Compound & Symmetry & System & Functional & Remark & Result & measured \\
\hline
cubic NbTaCaBaO6 & F-43m, No. 216 & uniaxial strain ∥ [001]: +1% & MACE-MPA-0 (machine-learned potential) & - & volume per atom 13.7 Å³/atom & - \\
rhombohedral GaBSb2 & R3m, No. 160 & - & optB86b-vdW & - & mean density of states in a window of roughly ±0.2 eV centred on EF 0.071 states/eV per atom & - \\
orthorhombic Sc2Te3 (scandium(III) telluride) & Fddd, No. 70 & pressure: 2 GPa & TPSSh & - & computed Eg^dir 0.319 eV & - \\
monoclinic GaInRb2As2O & Cm, No. 8 & pressure: 3 GPa & DFT-r2SCAN & - & hole effective mass (harmonic mean over directions) 0.439 mₑ & - \\
cubic InPt7 & Fm-3m, No. 225 & - & DFT-PBEsol & - & bulk modulus K 258 GPa & - \\
tetragonal CoMoNb & I4mm, No. 107 & - & DFT-r2SCAN & without LO-TO splitting & ω_max(Γ) 258 cm-1 & - \\
orthorhombic ZrO2 (zirconia) & Pbca, No. 61 & - & DFT-r2SCAN & - & formation energy per atom -3.74 eV atom⁻¹ & ZrO2 (phase not stated): formation enthalpy -1097.5 kJ/mol (298 K) \\
trigonal Sn3SeTe2 & P3m1, No. 156 & P3m1-type order, 33% pairs of dissimilar atoms & SOGGA & - & relative energy vs. the P-3m1 ordering with 33% heteroatomic pairs 0.001 meV per atom & - \\
C6H6Ga2F2O4 & P-1 & - & SevenNet-0+D3(BJ) (machine-learned potential) & - & formation energy per atom -0.81 eV atom⁻¹ & - \\
hexagonal CaSrNI & P6_3mc, No. 186 & - & BEEF-vdW & - & formation energy per atom -1.24 eV atom⁻¹ & - \\
tetragonal CoLuGe3 & I4mm, No. 107 & - & DFT-HSE06 & - & formation energy per atom -0.34 eV atom⁻¹ & - \\
cubic SnCr4S8 & F-43m, No. 216 & noncoplanar tetrahedral spin state & DFT (LDA) & - & net spin moment 0.00 μ_B/atom & - \\
orthorhombic AuPt2Ni2Sc & Imm2, No. 44 & +2.4% (001) biaxial strain & r2SCAN+rVV10 & - & volume per atom 15.1 Å³/atom & - \\
monoclinic Al2InAs2Sb & Cm, No. 8 & keeping the InAl2P2Sb lattice & r2SCAN+SOC & - & hole effective mass (harmonic mean over directions) 0.203 mₑ & - \\
rhombohedral Ga2V5C3 & R-3m, No. 166 & - & PET-OMat-S (machine-learned potential) & - & formation energy per atom -0.55 eV atom⁻¹ & - \\
orthorhombic Ni3Co4Pt & Pmm2, No. 25 & +1% (010) biaxial strain & EAM (force field) & - & energy relative to the unstrained structure 1.009 meV per atom; mean in-plane normal stress in the tension-positive convention 1.375 GPa & - \\